Simulation summary

According to r2SCAN+rVV10, amorphous aluminum hafnium oxynitride (Hf/(Al+Hf) = 0.44, N/(N+O) = 0.5) (remark: a learned potential made the glass) has a Cahill-Pohl minimum thermal conductivity at 300 K of 1.1 W/(m K), a Cahill-Pohl minimum thermal conductivity at high temperature of 1.3 W/(m K), a longitudinal speed of sound of 5.85 km/s and a transverse speed of sound of 3.09 km/s.

According to r2SCAN+rVV10, amorphous Al0.61La0.25Ti0.14O1.57 (remark: a learned potential made the glass) has an electronic dielectric constant of 3.51 and a static dielectric constant of 15.3.